DFT results

HSE06 run on 4H-SiC [P63mc], interstitial Ni, 4H polytype, charge +2, spin 1, about C3v symmetry, nucleus: C with 4 Si at 1.91 to 1.98 Å and 1 Ni at 2.09 Å, 2.09 Å from the atom with the most spin, mean of 3 alike finished: A_iso(¹³C) = 17.6 MHz, anisotropic ¹³C HFC A_aniso (A∥ = A_iso + 2A_aniso) = 3.84 MHz, Voronoi spin population of the atom = 0.048 electrons, net s-electron spin within the atom's projector augmented-wave sphere = 0.006 electrons, spin-up minus spin-down p occupation in the atom's PAW sphere = 0.026 electrons
r2SCAN+rVV10 run on bare Cu(111), (cyclopentadienyl)tris(dimethylamido)hafnium adsorbed on a full inhibitor layer of trichloro(propyl)silane (bound by Si(nPr)Cl3 → SiC3H7Cl2* + Cl*; 2.0 per nm²), less one molecule per cell,, 1.48 nm² cell (remark: not checked against measurements; the inhibitors move aside, over an unknown barrier) finished: adsorption energy for molecular (undissociated) adsorption, negative if favourable = -1.52 eV
one-shot HSE06 on r2SCAN+rVV10 orbitals and geometries run on unsupported r-HfO₂(111) film (R3, 5 cation layers), indexed on a 5.1 × 5.1 × 5.1 Å cell, at +1.5% biaxial strain, bare, faces named by its polarization as cut (remark: not checked against measurements) finished: energy of the equally strained parent crystal relative to the unstrained bulk monoclinic (P21/c) phase = 224.7 meV per cation
PW6B95-D3(BJ)//ωB97X-D3(BJ) run on the product complex of the gas-phase ligand exchange Pt(MeCp)(CH3)3 + AlH3 → PtH(MeCp)(CH3)2 + AlH2(CH3), singlet (remark: not checked against measurements) finished: H(298 K) − ΣH(free reactants, 298 K) = -117.0 kJ mol⁻¹
ωB97M-V//ωB97X-D3(BJ) run on gas-phase dissociative ionization e⁻ + Ru(acac)(CO) → Ru(acac) + CO⁺ + 2 e⁻, acac: acetylacetonato (remark: not checked against measurements; a ground state's spin is unsure) finished: thermochemical onset at 0 K = 16.46 eV
ωB97M-V//r2SCAN+rVV10 run on a-Si₃N₄ with 4.3 NH₂/nm² and 4.3 NH/nm², reaction Ru(tmm)(CO)3 → Ru(tmm)(CO)2* + CO (Ru(tmm)(CO)3 = tricarbonyl(trimethylenemethane)ruthenium) at a full inhibitor layer of 1,2,4-triazole (bound by triazole + NH2* → C2H2N3* + NH3; 3.4 per nm²), less one molecule per cell,, surface cell area 1.16 nm² (remark: not checked against measurements; its edge-sharing tetrahedra may be unusually reactive; one patch of a glass that a learned potential made; the slab has a lower form) finished: transition-state energy relative to the separated reactants = 0.92 eV, activation energy from the adsorbed state = 1.78 eV, ΔE_TS = E_TS(with inhibitor) − E_TS(without inhibitor), best site on each surface = 0.07 eV, energy of the adsorbed products relative to the separated reactants = 0.15 eV, overall energy change of reaction from isolated reactants to isolated products = 0.44 eV
r2SCAN+rVV10//rev-vdW-DF2 run on fragmentation of Ru(CH₃C(CH₂)C(CH₂)CH₂)(CO)₃ into Ru(CO)₃ and CH₃C(CH₂)C(CH₂)CH₂ (all adsorbed) on the aluminum-terminated (100) facet of RuAl (remark: the same calculation in rev-vdW-DF2 missed its lab check) finished: activation energy from the adsorbed reactant = 0.00 eV
HSE06 on r2SCAN geometries run on amorphous gallium zinc oxide with an atomic Ga:Zn ratio of 1:5, O atom (bonded to 4 Zn; 3.04 Å from the defect) at interstitial H (charge +1; as a hydroxyl; nearest metals Zn at 2.4 Å, Zn at 2.6 Å, Zn at 2.6 Å, Zn at 2.6 Å and Zn at 2.7 Å) (remark: such values missed their lab check; a learned potential made the glass; the sign means little, as η is near 1) finished: C_Q(¹⁷O) = 2.11 MHz
PBEsol ΔSCF on r2SCAN+rVV10 geometries run on bare Ge(100), with buckled dimers (p(2×2)), C atom (in CH3AlCl; bonded to 3 H and Al) of reacted AlMe2Cl (split into CH3AlCl (on Ge) and CH3 (on Ge)), coverage 0.78 per nm² (remark: not checked against measurements; other products may be lower) finished: chemical shift of the carbon 1s binding energy relative to carbon bound to 3 H and Al in vapour-phase dimethylaluminium chloride = -2.17 eV
ωB97X-D3(BJ) run on complex of MoClF₅ with AlCl₂F formed when MoF₆ and AlCl₃ exchange ligands in the gas phase, total electron spin 0 finished: Mo–F distance (bond broken in the reaction) = 2.17 angstrom, Mayer bond index of the Mo-F bond that the reaction cleaves = 0.39, Al–Cl distance (bond broken in the reaction) = 3.45 angstrom, Mayer bond index of the Al-Cl bond that the reaction cleaves = 0.00, Mo-Cl bond distance (bond that forms during the reaction) = 2.21 angstrom, MBO of the Mo–Cl bond that forms in the reaction = 1.37
B2GP-PLYP-D3(BJ)//ωB97X-D3(BJ) run on gas-phase electron-impact dissociative ionization HSO₂ + e⁻ → H⁺ + SO₂ + 2e⁻ (remark: not checked against measurements) finished: thermochemical onset at 0 K = 14.28 eV
r2SCAN-D4//ωB97X-D3(BJ) run on the gas-phase dissociative ionization e⁻ + B2Cl4 → BCl2BCl + Cl⁺ + 2 e⁻, parent molecule: diboron tetrachloride (remark: not checked against measurements) finished: thermochemical onset at 0 K = 17.62 eV
rev-vdW-DF2 run on loss of one H atom from adsorbed AlHI₂ to the Al/Co-terminated CoAl(110) surface, leaving AlI₂* and H* (remark: this method missed its lab check; an adsorbate has partly split; only an estimate, as no saddle converged) finished: activation energy from the adsorbed reactant = 0.39 eV
DD-r2SCAN run on CuAu-I ordered InGaAs2 [P-4m2], vacancy of In, net spin 2 μB at charge -1 and 1 μB at charge -2 (remark: such values missed their lab check) finished: reorganisation energy λ for q = -1, starting at the q = -2 equilibrium geometry = 0.13 eV, Huang–Rhys factor S for relaxation in charge state -1 from the geometry of charge state -2 = 12, effective mode energy in charge state -1, one-dimensional -1/-2 configuration coordinate = 10 meV, reorganisation energy λ for q = -2, starting at the q = -1 equilibrium geometry = 0.16 eV, Huang–Rhys factor S for relaxation in charge state -2 from the geometry of charge state -1 = 14, effective mode energy in charge state -2, one-dimensional -1/-2 configuration coordinate = 11 meV
r2SCAN+rVV10//PBE0-D3(BJ) run on the gas-phase reaction Ir(MeCp)(chd) → Ir(cyclo[CH2CHCHCHCHCH])(MeCp) + H, chd: 1,3-cyclohexadiene (remark: not checked against measurements) finished: ΔH_r(T = 298 K) = 352.0 kJ mol⁻¹
r2SCAN ΔSCF run on a-InGaZnO₄ obtained at a quenching rate of 270 K ps⁻¹, O atom (neighbours Ga at 1.86 Å (which has 4 O), Zn at 2.05 Å (5 O), Ga at 2.06 Å (3 O), In at 2.36 Å (5 O); 2.63 Å from the defect) at an O vacancy (charge 0; the missing O was bonded to 2 In, 1 Ga and 1 Zn; nearest metals Ga at 1.5 Å, Zn at 2.2 Å, In at 2.3 Å, In at 2.8 Å and Ga at 3.3 Å) (remark: not checked against measurements; a learned potential made the glass) finished: ΔE_B(O 1s) with respect to the pristine-film O average = 0.01 eV